Calculated properties

According to DFT-r2SCAN, CrV2O7 [P-1] (remark: the magnetic order is undecided) has a largest site-resolved magnetic moment of 1.61 μB, a saturation magnetization of 0.15 T and an E(lowest non-FM order) − E(FM) of 0.0 meV per magnetic atom.
At the DFT-PBE level, Cr3Ru3SiP2 [P-62m] shows a largest site-resolved magnetic moment of 2.42 μB, a saturation magnetization of 0.00 T, a Fermi-level spin polarization magnitude of 0.0 % and an E(lowest non-FM order) − E(FM) of -95.3 meV per magnetic atom.
According to r2SCAN+rVV10, BeMnSiTe4 [I-4] has a largest site-resolved magnetic moment of 4.36 μB, a saturation magnetization of 0.00 T and an E(lowest non-FM order) − E(FM) of -6 meV per magnetic atom.
According to DFT-r2SCAN, SrTiF5 [C2/c] (remark: the magnetic order is undecided) has a largest site-resolved magnetic moment of 0.69 μB, a saturation magnetization of 0.00 T and an E(lowest non-FM order) − E(FM) of 0.0 meV per magnetic atom.